Calculated properties

amorphous indium gallium zinc oxide with an atomic ratio of In:Ga:Zn = 5:1:3, In atom (bonded to 6 O; 3.81 Å from the defect) at an O vacancy holding one H (charge -1; as H on metal; the missing O was bonded to 3 In and 1 Zn; nearest metals In at 1.7 Å, Zn at 2.1 Å, In at 2.5 Å, In at 2.6 Å and In at 3.4 Å) by DFT-r2SCAN (remark: not checked against measurements; a learned potential made the glass; it may ionize in a larger cell; metals trap two of the electrons, and in HSE06 such forms are almost never as stable as charge +1; without the cell's charged background, about 0.2 eV higher per unit of positive charge; with the core hole its sign may differ) -> In 1s XPS binding energy shift (initial-state approximation) referenced to the mean of all In sites in the defect-free film -0.12 eV, defect-induced initial-state shift in the In 1s binding energy of the same atom -0.08 eV
amorphous In₂O₃ (a-In₂O₃), In atom (with a share of the trapped electrons; neighbours O at 2.16, 2.19, 2.24, 2.28 and 2.36 Å; nearest metal In at 3.07 Å; 1.8 Å from the defect) at an O vacancy (charge 0; the missing O was bonded to 4 In; nearest metals In at 1.6 Å, In at 1.8 Å, In at 2.4 Å, In at 2.5 Å and In at 3.7 Å) by DFT-r2SCAN (remark: not checked against measurements; a learned potential made the glass; with the core hole its sign may differ) -> In 1s XPS binding energy shift (initial-state approximation) referenced to the mean of all In sites in the defect-free film 0.29 eV, defect-induced initial-state shift in the In 1s binding energy of the same atom 0.49 eV
reduced-density amorphous InGaZnO₄ (ρ = 5.24 g cm⁻³), In atom (bonded to 5 O; 3.95 Å from the defect) at an O vacancy (charge 0; the missing O was bonded to 2 Ga and 1 Zn; nearest metals Zn at 1.5 Å, Ga at 1.5 Å, Ga at 2.6 Å, In at 3.3 Å and In at 3.8 Å) by DFT-r2SCAN (remark: not checked against measurements; a learned potential made the glass; includes a lasting rearrangement of the glass; with the core hole its sign may differ) -> In 1s XPS binding energy shift (initial-state approximation) referenced to the mean of all In sites in the defect-free film -0.04 eV, defect-induced initial-state shift in the In 1s binding energy of the same atom 0.07 eV
a-In-Ga-O (cation ratio In:Ga = 2:1), In atom (bonded to 6 O; 3.62 Å from the defect) at interstitial H (charge -1; as H on metal; nearest metals In at 1.9 Å, Ga at 2.4 Å, In at 2.6 Å, Ga at 2.9 Å and In at 3.0 Å) by DFT-r2SCAN (remark: not checked against measurements; a learned potential made the glass; usually not the lowest form at this charge; without the cell's charged background, about 0.2 eV higher per unit of positive charge; with the core hole its sign may differ) -> In 1s XPS binding energy shift (initial-state approximation) referenced to the mean of all In sites in the defect-free film -0.39 eV, defect-induced initial-state shift in the In 1s binding energy of the same atom 0.00 eV
a-In-Zn-O (cation ratio In:Zn = 1:1), In atom (bonded to 5 O; 2.86 Å from the defect) at interstitial H (charge -1; as a hydroxyl; nearest metals In at 2.7 Å, In at 2.7 Å, In at 2.9 Å, In at 3.1 Å and Zn at 3.1 Å) by DFT-r2SCAN (remark: not checked against measurements; a learned potential made the glass; it may ionize in a larger cell; metals trap two of the electrons, and in HSE06 such forms are almost never as stable as charge +1; includes a lasting rearrangement of the glass; without the cell's charged background, about 0.2 eV higher per unit of positive charge; with the core hole its sign may differ) -> In 1s XPS binding energy shift (initial-state approximation) referenced to the mean of all In sites in the defect-free film -0.02 eV, defect-induced initial-state shift in the In 1s binding energy of the same atom 0.04 eV
amorphous indium gallium zinc oxide with an atomic ratio of In:Ga:Zn = 2:2:1, In atom (with a share of the trapped electrons; neighbours O at 2.15, 2.18, 2.27, 2.31 and 2.39 Å; nearest metal In at 2.83 Å; 2.74 Å from the defect) at interstitial H (charge -1; as a hydroxyl; nearest metals Ga at 2.4 Å, In at 2.6 Å, In at 2.7 Å, In at 3.2 Å and In at 3.2 Å) by DFT-r2SCAN (remark: not checked against measurements; a learned potential made the glass; metals trap two of the electrons, and in HSE06 such forms are almost never as stable as charge +1; includes a lasting rearrangement of the glass; without the cell's charged background, about 0.2 eV higher per unit of positive charge; with the core hole its sign may differ) -> In 1s XPS binding energy shift (initial-state approximation) referenced to the mean of all In sites in the defect-free film 0.19 eV, defect-induced initial-state shift in the In 1s binding energy of the same atom 0.43 eV
amorphous indium gallium zinc oxide with an atomic ratio of In:Ga:Zn = 2:1:2, In atom (bonded to 5 O; 3.92 Å from the defect) at an O vacancy holding one H (charge +1; as H on metal; the missing O was bonded to 3 In; nearest metals In at 2.1 Å, In at 2.1 Å, In at 2.6 Å, In at 3.3 Å and Zn at 3.5 Å) by DFT-r2SCAN (remark: not checked against measurements; a learned potential made the glass; without the cell's charged background, about 0.2 eV higher per unit of positive charge; with the core hole its sign may differ) -> In 1s XPS binding energy shift (initial-state approximation) referenced to the mean of all In sites in the defect-free film 0.32 eV, defect-induced initial-state shift in the In 1s binding energy of the same atom 0.03 eV
a-In-Zn-O (cation ratio In:Zn = 5:1), In atom (bonded to 5 O and 1 H; to 6 O without the defect; 2.28 Å from the defect) at an O vacancy holding two H (charge +2; as one H on metal and a hydroxyl; the missing O was bonded to 3 In; nearest metals In at 2.1 Å, In at 2.1 Å, In at 2.3 Å, In at 3.4 Å and In at 3.6 Å) by DFT-r2SCAN (remark: not checked against measurements; a learned potential made the glass; includes a lasting rearrangement of the glass; without the cell's charged background, about 0.2 eV higher per unit of positive charge; with the core hole its sign may differ) -> In 1s XPS binding energy shift (initial-state approximation) referenced to the mean of all In sites in the defect-free film 0.25 eV, defect-induced initial-state shift in the In 1s binding energy of the same atom 0.38 eV
amorphous indium gallium zinc oxide with an atomic ratio of In:Ga:Zn = 1:1:2, In atom (bonded to 5 O; 3.66 Å from the defect) at interstitial H (charge +1; as a hydroxyl; nearest metals Ga at 2.3 Å, Zn at 2.4 Å, Zn at 2.5 Å, Zn at 2.6 Å and In at 3.1 Å) by DFT-r2SCAN (remark: not checked against measurements; a learned potential made the glass; without the cell's charged background, about 0.2 eV higher per unit of positive charge; with the core hole its sign may differ) -> In 1s XPS binding energy shift (initial-state approximation) referenced to the mean of all In sites in the defect-free film 0.05 eV, defect-induced initial-state shift in the In 1s binding energy of the same atom 0.13 eV
amorphous indium gallium zinc oxide with an atomic ratio of In:Ga:Zn = 3:1:1, In atom (bonded to 6 O; 3.46 Å from the defect) at an O vacancy (charge 0; the missing O was bonded to 1 In and 2 Ga; nearest metals Ga at 1.6 Å, In at 1.7 Å, Ga at 2.4 Å, Zn at 2.6 Å and In at 3.4 Å) by DFT-r2SCAN (remark: not checked against measurements; a learned potential made the glass; with the core hole its sign may differ) -> In 1s XPS binding energy shift (initial-state approximation) referenced to the mean of all In sites in the defect-free film -0.08 eV, defect-induced initial-state shift in the In 1s binding energy of the same atom -0.01 eV
amorphous indium gallium zinc oxide with an atomic ratio of In:Ga:Zn = 1:1:4, In atom (bonded to 5 O; 2.56 Å from the defect) at interstitial H (charge +1; as a hydroxyl; nearest metals Zn at 2.3 Å, Ga at 2.5 Å, Zn at 2.5 Å, In at 2.6 Å and Zn at 2.9 Å) by DFT-r2SCAN (remark: not checked against measurements; a learned potential made the glass; includes a lasting rearrangement of the glass; without the cell's charged background, about 0.2 eV higher per unit of positive charge; with the core hole its sign may differ) -> In 1s XPS binding energy shift (initial-state approximation) referenced to the mean of all In sites in the defect-free film 0.16 eV, defect-induced initial-state shift in the In 1s binding energy of the same atom 0.08 eV
a-In-Ga-O (cation ratio In:Ga = 3:1), In atom (with a share of the trapped electrons; neighbours O at 2.05, 2.19, 2.28 and 2.57 Å; nearest metal Ga at 2.56 Å; 3.24 Å from the defect) at interstitial H (charge -1; as a hydroxyl; nearest metals In at 2.7 Å, In at 2.7 Å, In at 2.7 Å, Ga at 2.8 Å and In at 3.2 Å) by DFT-r2SCAN (remark: not checked against measurements; a learned potential made the glass; metals trap two of the electrons, and in HSE06 such forms are almost never as stable as charge +1; includes a lasting rearrangement of the glass; without the cell's charged background, about 0.2 eV higher per unit of positive charge; with the core hole its sign may differ) -> In 1s XPS binding energy shift (initial-state approximation) referenced to the mean of all In sites in the defect-free film 0.14 eV, defect-induced initial-state shift in the In 1s binding energy of the same atom 0.05 eV
amorphous indium gallium zinc oxide with an atomic ratio of In:Ga:Zn = 10:1:1, In atom (with a share of the trapped electrons; neighbours O at 2.06, 2.14 and 2.19 Å; nearest metal In at 3.07 Å; 3.76 Å from the defect) at interstitial H (charge -1; as a hydroxyl; nearest metals In at 2.6 Å, In at 2.7 Å, In at 2.7 Å, In at 2.8 Å and In at 2.9 Å) by DFT-r2SCAN (remark: not checked against measurements; a learned potential made the glass; it may ionize in a larger cell; metals trap two of the electrons, and in HSE06 such forms are almost never as stable as charge +1; without the cell's charged background, about 0.2 eV higher per unit of positive charge; with the core hole its sign may differ) -> In 1s XPS binding energy shift (initial-state approximation) referenced to the mean of all In sites in the defect-free film 0.43 eV, defect-induced initial-state shift in the In 1s binding energy of the same atom 0.38 eV
amorphous indium gallium zinc oxide with an atomic ratio of In:Ga:Zn = 1:2:1, In atom (bonded to 6 O; 3.13 Å from the defect) at interstitial H (charge -1; as H on metal; nearest metals Zn at 1.6 Å, Ga at 1.8 Å, In at 3.1 Å, Ga at 3.2 Å and Ga at 3.2 Å) by DFT-r2SCAN (remark: not checked against measurements; a learned potential made the glass; usually not the lowest form at this charge; without the cell's charged background, about 0.2 eV higher per unit of positive charge; with the core hole its sign may differ) -> In 1s XPS binding energy shift (initial-state approximation) referenced to the mean of all In sites in the defect-free film -0.12 eV, defect-induced initial-state shift in the In 1s binding energy of the same atom -0.08 eV
a-In-Zn-O (cation ratio In:Zn = 1:2), In atom (bonded to 5 O; 3.91 Å from the defect) (the lower in shift of 2 such) at an O vacancy (charge 0; the missing O was bonded to 2 In and 3 Zn; nearest metals Zn at 2.0 Å, In at 2.0 Å, Zn at 2.1 Å, In at 2.2 Å and Zn at 2.5 Å) by DFT-r2SCAN (remark: not checked against measurements; a learned potential made the glass; it may ionize in a larger cell; with the core hole its sign may differ) -> In 1s XPS binding energy shift (initial-state approximation) referenced to the mean of all In sites in the defect-free film -0.07 eV, defect-induced initial-state shift in the In 1s binding energy of the same atom -0.06 eV
amorphous indium gallium zinc oxide with an atomic ratio of In:Ga:Zn = 2:1:1, In atom (bonded to 6 O; 3.15 Å from the defect) at interstitial H (charge +1; as a hydroxyl; nearest metals Ga at 2.4 Å, In at 2.5 Å, Zn at 2.6 Å, In at 2.6 Å and Zn at 3.0 Å) by DFT-r2SCAN (remark: not checked against measurements; a learned potential made the glass; without the cell's charged background, about 0.2 eV higher per unit of positive charge; with the core hole its sign may differ) -> In 1s XPS binding energy shift (initial-state approximation) referenced to the mean of all In sites in the defect-free film 0.23 eV, defect-induced initial-state shift in the In 1s binding energy of the same atom 0.11 eV
amorphous In-Ga-Zn oxide (In:Ga:Zn = 3:1:2), In atom (bonded to 5 O; 2.57 Å from the defect) at interstitial H (charge +1; as a hydroxyl; nearest metals Zn at 2.3 Å, Zn at 2.4 Å, In at 2.6 Å, In at 2.6 Å and In at 2.8 Å) by DFT-r2SCAN (remark: not checked against measurements; a learned potential made the glass; without the cell's charged background, about 0.2 eV higher per unit of positive charge; with the core hole its sign may differ) -> In 1s XPS binding energy shift (initial-state approximation) referenced to the mean of all In sites in the defect-free film -0.03 eV, defect-induced initial-state shift in the In 1s binding energy of the same atom -0.26 eV
a-In-Zn-O (cation ratio In:Zn = 2:1), In atom (bonded to 5 O; 3.51 Å from the defect) at an O vacancy holding one H (charge +1; as H on metal; the missing O was bonded to 3 In; nearest metals In at 1.8 Å, In at 2.1 Å, In at 3.5 Å, In at 3.6 Å and In at 3.6 Å) by DFT-r2SCAN (remark: not checked against measurements; a learned potential made the glass; includes a lasting rearrangement of the glass; without the cell's charged background, about 0.2 eV higher per unit of positive charge; with the core hole its sign may differ) -> In 1s XPS binding energy shift (initial-state approximation) referenced to the mean of all In sites in the defect-free film 0.09 eV, defect-induced initial-state shift in the In 1s binding energy of the same atom 0.47 eV
amorphous indium gallium zinc oxide with an atomic ratio of In:Ga:Zn = 2:1:3, In atom (bonded to 6 O; 2.74 Å from the defect) (the lower in shift of 2 such) at interstitial H (charge -1; as a hydroxyl; nearest metals Zn at 2.4 Å, Ga at 2.5 Å, In at 2.7 Å, In at 2.7 Å and In at 2.7 Å) by DFT-r2SCAN (remark: not checked against measurements; a learned potential made the glass; metals trap two of the electrons, and in HSE06 such forms are almost never as stable as charge +1; includes a lasting rearrangement of the glass; without the cell's charged background, about 0.2 eV higher per unit of positive charge; with the core hole its sign may differ) -> In 1s XPS binding energy shift (initial-state approximation) referenced to the mean of all In sites in the defect-free film 0.03 eV, defect-induced initial-state shift in the In 1s binding energy of the same atom -0.07 eV
amorphous indium gallium zinc oxide with an atomic ratio of In:Ga:Zn = 4:1:1, In atom (bonded to 5 O; 3.70 Å from the defect) at interstitial H (charge -1; as a hydroxyl; nearest metals Ga at 2.5 Å, Zn at 2.7 Å, In at 2.7 Å, Zn at 3.1 Å and In at 3.2 Å) by DFT-r2SCAN (remark: not checked against measurements; a learned potential made the glass; it may ionize in a larger cell; metals trap two of the electrons, and in HSE06 such forms are almost never as stable as charge +1; without the cell's charged background, about 0.2 eV higher per unit of positive charge; with the core hole its sign may differ) -> In 1s XPS binding energy shift (initial-state approximation) referenced to the mean of all In sites in the defect-free film 0.03 eV, defect-induced initial-state shift in the In 1s binding energy of the same atom 0.06 eV
amorphous indium gallium zinc oxide with an atomic ratio of In:Ga:Zn = 4:2:3, In atom (bonded to 5 O; 3.43 Å from the defect) at an O vacancy holding one H (charge -1; as H on metal; the missing O was bonded to 2 In and 1 Zn; nearest metals In at 1.7 Å, In at 2.1 Å, Zn at 2.1 Å, In at 3.4 Å and In at 3.5 Å) by DFT-r2SCAN (remark: not checked against measurements; a learned potential made the glass; metals trap two of the electrons, and in HSE06 such forms are almost never as stable as charge +1; without the cell's charged background, about 0.2 eV higher per unit of positive charge; with the core hole its sign may differ) -> In 1s XPS binding energy shift (initial-state approximation) referenced to the mean of all In sites in the defect-free film 0.35 eV, defect-induced initial-state shift in the In 1s binding energy of the same atom -0.21 eV
a-In-Zn-O (cation ratio In:Zn = 1:3), In atom (with a share of the trapped electrons; neighbours O at 2.16, 2.19, 2.22 and 2.28 Å; nearest metal Zn at 2.77 Å; 1.89 Å from the defect) at an O vacancy (charge 0; the missing O was bonded to 2 In and 2 Zn; nearest metals Zn at 1.5 Å, In at 1.9 Å, In at 2.4 Å, Zn at 2.6 Å and Zn at 3.0 Å) by DFT-r2SCAN (remark: not checked against measurements; a learned potential made the glass; it may ionize in a larger cell; includes a lasting rearrangement of the glass; with the core hole its sign may differ) -> In 1s XPS binding energy shift (initial-state approximation) referenced to the mean of all In sites in the defect-free film 0.12 eV, defect-induced initial-state shift in the In 1s binding energy of the same atom 0.16 eV
amorphous indium gallium zinc oxide with an atomic ratio of In:Ga:Zn = 1:3:2, In atom (neighbours O at 2.11, 2.15, 2.19, 2.20, 2.24 and 2.28 Å; nearest metal Ga at 3.01 Å), defect-free, quenched sample 5 by DFT-r2SCAN (remark: not checked against measurements; a learned potential made the glass) -> In 1s XPS binding energy shift (initial-state approximation) referenced to the mean of all In sites in the defect-free film 0.05 eV
a-In-Ga-O (cation ratio In:Ga = 1:1), In atom (bonded to 5 O; 3.73 Å from the defect) at an O vacancy (charge 0; the missing O was bonded to 2 In and 1 Ga; nearest metals In at 1.6 Å, In at 1.8 Å, Ga at 2.2 Å, Ga at 3.6 Å and Ga at 3.7 Å) by DFT-r2SCAN (remark: not checked against measurements; a learned potential made the glass; with the core hole its sign may differ) -> In 1s XPS binding energy shift (initial-state approximation) referenced to the mean of all In sites in the defect-free film 0.05 eV, defect-induced initial-state shift in the In 1s binding energy of the same atom -0.02 eV